Calculated properties

Calculations on orthorhombic Sn3Ti2 (Cmce) (r²SCAN geometry, a < c < b setting) with LAK yield a ρ₀λ product along a (constant mean free path approximation) of 34.2 ×10⁻¹⁶ Ω m², a (ρ₀λ)_b, constant mean free path of 55.2 ×10⁻¹⁶ Ω m², a ρ₀λ product along c (constant mean free path approximation) of 25.0 ×10⁻¹⁶ Ω m² and a resistivity-mean free path product ρλ in the constant-λ approximation (from the orientationally averaged conductivity) of 34.3 ×10⁻¹⁶ Ω m².
With LAK, we obtain for tetragonal CuHf4P (P4/mcc) (relaxed using the r2SCAN functional) a ρ₀λ product along a (constant mean free path approximation) of 18.6 ×10⁻¹⁶ Ω m², a ρ₀λ product along c (constant mean free path approximation) of 12.2 ×10⁻¹⁶ Ω m² and a resistivity-mean free path product ρλ in the constant-λ approximation (from the orientationally averaged conductivity) of 15.8 ×10⁻¹⁶ Ω m².
With GGA-PBEsol, we obtain for rhombohedral Cu4NaSb2 (R-3m) (relaxed using the r2SCAN functional) a ρ₀λ product along a (constant mean free path approximation) of 13.6 ×10⁻¹⁶ Ω m², a ρ₀λ product along c (constant mean free path approximation) of 501 ×10⁻¹⁶ Ω m² and a resistivity-mean free path product ρλ in the constant-λ approximation (from the orientationally averaged conductivity) of 20.2 ×10⁻¹⁶ Ω m².
Calculations on CrGa4 (Im-3m) (r2SCAN structure) with r2SCAN + spin-orbit coupling yield a ρ₀λ product (constant mean free path approximation) of 109 ×10⁻¹⁶ Ω m².
Calculations on monoclinic Ir2BaSi2 (P21/c) (structure optimized with r2SCAN, axes chosen so that a > c > b) with HSE06 hybrid DFT yield a resistivity-mean free path product ρλ in the constant-λ approximation (from the orientationally averaged conductivity) of 36.9 ×10⁻¹⁶ Ω m².
With LAK, we obtain for hexagonal Ag5Sr (P6/mmm) (relaxed using the r2SCAN functional) a ρ₀λ product along a (constant mean free path approximation) of 14.6 ×10⁻¹⁶ Ω m², a ρ₀λ product along c (constant mean free path approximation) of 8.02 ×10⁻¹⁶ Ω m² and a resistivity-mean free path product ρλ in the constant-λ approximation (from the orientationally averaged conductivity) of 11.5 ×10⁻¹⁶ Ω m².
With r2SCAN + spin-orbit coupling, we obtain for orthorhombic AuMg2 (Pnma) (r²SCAN meta-GGA geometry, axes labelled c, a, b from longest to shortest) a ρ₀λ product along a (constant mean free path approximation) of 12.8 ×10⁻¹⁶ Ω m², a (ρ₀λ)_b, constant mean free path of 10.7 ×10⁻¹⁶ Ω m², a ρ₀λ product along c (constant mean free path approximation) of 11.1 ×10⁻¹⁶ Ω m² and a resistivity-mean free path product ρλ in the constant-λ approximation (from the orientationally averaged conductivity) of 11.5 ×10⁻¹⁶ Ω m².
Calculations on full-Heusler PbPd2Y (relaxed using the r2SCAN functional) with r2SCAN + spin-orbit coupling (remark: the lattice has imaginary phonons at 295 K in one or more functionals) yield a ρ₀λ product (constant mean free path approximation) of 14.6 ×10⁻¹⁶ Ω m².
With LAK, we obtain for pyrite-type copper diselenide (relaxed using the r2SCAN functional) a ρ₀λ product (constant mean free path approximation) of 15.3 ×10⁻¹⁶ Ω m².
With LAK, we obtain for ZrSb (P213) (r2SCAN structure) a ρ₀λ product (constant mean free path approximation) of 19.0 ×10⁻¹⁶ Ω m².
With r2SCAN meta-GGA, we obtain for orthorhombic VHfP (Pnma) (r²SCAN meta-GGA geometry, axes labelled c, a, b from longest to shortest) a ρ₀λ product along a (constant mean free path approximation) of 19.9 ×10⁻¹⁶ Ω m², a (ρ₀λ)_b, constant mean free path of 26.2 ×10⁻¹⁶ Ω m², a ρ₀λ product along c (constant mean free path approximation) of 20.8 ×10⁻¹⁶ Ω m² and a resistivity-mean free path product ρλ in the constant-λ approximation (from the orientationally averaged conductivity) of 22.0 ×10⁻¹⁶ Ω m².
With r2SCAN meta-GGA, we obtain for stage-1 rubidium graphite (r2SCAN-optimized geometry with lattice parameters a < b < c) a ρ₀λ product along a (constant mean free path approximation) of 15.3 ×10⁻¹⁶ Ω m², a (ρ₀λ)_b, constant mean free path of 15.3 ×10⁻¹⁶ Ω m², a ρ₀λ product along c (constant mean free path approximation) of 181 ×10⁻¹⁶ Ω m² and a resistivity-mean free path product ρλ in the constant-λ approximation (from the orientationally averaged conductivity) of 22.0 ×10⁻¹⁶ Ω m².
With HSE06 hybrid DFT, we obtain for orthorhombic Pd5La3Si (Imma) (r²SCAN geometry, a < c < b setting) a ρ₀λ product along a (constant mean free path approximation) of 24.8 ×10⁻¹⁶ Ω m², a (ρ₀λ)_b, constant mean free path of 34.5 ×10⁻¹⁶ Ω m², a ρ₀λ product along c (constant mean free path approximation) of 34.9 ×10⁻¹⁶ Ω m² and a resistivity-mean free path product ρλ in the constant-λ approximation (from the orientationally averaged conductivity) of 30.6 ×10⁻¹⁶ Ω m².
With r2SCAN meta-GGA, we obtain for tetragonal Pt8Ti (I4/mmm) (remark: not checked against measurements) a ρ₀λ product along a (constant mean free path approximation) of 7.87 ×10⁻¹⁶ Ω m², a ρ₀λ product along c (constant mean free path approximation) of 7.00 ×10⁻¹⁶ Ω m² and an orientation-averaged ρ₀λ figure of merit in the constant-mean-free-path approximation of 7.56 ×10⁻¹⁶ Ω m².
With HSE06 hybrid DFT, we obtain for Cs5Hg19 (I4/m) (r2SCAN structure) a ρ₀λ product along a (constant mean free path approximation) of 38.9 ×10⁻¹⁶ Ω m², a ρ₀λ product along c (constant mean free path approximation) of 77.7 ×10⁻¹⁶ Ω m² and a resistivity-mean free path product ρλ in the constant-λ approximation (from the orientationally averaged conductivity) of 46.7 ×10⁻¹⁶ Ω m².
With HSE06 hybrid DFT, we obtain for YCuIn (P-62m) (r2SCAN structure) a ρ₀λ product along a (constant mean free path approximation) of 36.8 ×10⁻¹⁶ Ω m², a ρ₀λ product along c (constant mean free path approximation) of 9.79 ×10⁻¹⁶ Ω m² and a resistivity-mean free path product ρλ in the constant-λ approximation (from the orientationally averaged conductivity) of 19.2 ×10⁻¹⁶ Ω m².
Calculations on La3AlC (Pm-3m) (r2SCAN structure) with GGA-PBEsol yield a ρ₀λ product (constant mean free path approximation) of 22.7 ×10⁻¹⁶ Ω m².
With r2SCAN meta-GGA, we obtain for niobium trisulfide-HP (r²SCAN meta-GGA geometry, axes labelled c, a, b from longest to shortest) (remark: without dispersion, so weakly bound layers or chains may lie too far apart) a resistivity-mean free path product ρλ in the constant-λ approximation (from the orientationally averaged conductivity) of 66.9 ×10⁻¹⁶ Ω m².
With LAK, we obtain for orthorhombic CdSrGe (Pnma) (r²SCAN meta-GGA geometry, axes labelled c, a, b from longest to shortest) (remark: its Fermi surface is small, so slight doping could change this greatly) a ρ₀λ product along a (constant mean free path approximation) of 355 ×10⁻¹⁶ Ω m², a (ρ₀λ)_b, constant mean free path of 239 ×10⁻¹⁶ Ω m², a ρ₀λ product along c (constant mean free path approximation) of 199 ×10⁻¹⁶ Ω m² and a resistivity-mean free path product ρλ in the constant-λ approximation (from the orientationally averaged conductivity) of 250 ×10⁻¹⁶ Ω m².
With LAK, we obtain for Rb3Cu8S6 (C2/m) (r2SCAN structure, axes b < c < a) a resistivity-mean free path product ρλ in the constant-λ approximation (from the orientationally averaged conductivity) of 51.6 ×10⁻¹⁶ Ω m².
With LAK, we obtain for niobium indium carbide MAX phase (relaxed using the r2SCAN functional) a ρ₀λ product along a (constant mean free path approximation) of 12.6 ×10⁻¹⁶ Ω m², a ρ₀λ product along c (constant mean free path approximation) of 23.6 ×10⁻¹⁶ Ω m² and a resistivity-mean free path product ρλ in the constant-λ approximation (from the orientationally averaged conductivity) of 14.9 ×10⁻¹⁶ Ω m².
With HSE06 hybrid DFT, we obtain for tetragonal Tl2Pd (I4/mcm) (relaxed using the r2SCAN functional) a ρ₀λ product along a (constant mean free path approximation) of 13.7 ×10⁻¹⁶ Ω m², a ρ₀λ product along c (constant mean free path approximation) of 17.5 ×10⁻¹⁶ Ω m² and a resistivity-mean free path product ρλ in the constant-λ approximation (from the orientationally averaged conductivity) of 14.8 ×10⁻¹⁶ Ω m².
With r2SCAN meta-GGA, we obtain for SrAu3Al2 (Pnma) (r2SCAN structure, axes b < c < a) a ρ₀λ product along a (constant mean free path approximation) of 25.6 ×10⁻¹⁶ Ω m², a (ρ₀λ)_b, constant mean free path of 19.7 ×10⁻¹⁶ Ω m², a ρ₀λ product along c (constant mean free path approximation) of 22.2 ×10⁻¹⁶ Ω m² and a resistivity-mean free path product ρλ in the constant-λ approximation (from the orientationally averaged conductivity) of 22.3 ×10⁻¹⁶ Ω m².
With GGA-PBEsol, we obtain for cubic In2RhLi (Fm-3m) (remark: not checked against measurements) a ρ₀λ product (constant mean free path approximation) of 9.36 ×10⁻¹⁶ Ω m².